DFT results

| formula | symmetry | system | theory | mean atomic volume [A^3/atom] |
|---|---|---|---|---|
| InGeGaTe3 | P3m1, trigonal | - | SevenNet-0 (machine-learned potential) | 29 |
| ordered Ga0.5Al0.5N | R-3m, rhombohedral | pressure: 12 GPa | r2SCAN-L | 8 |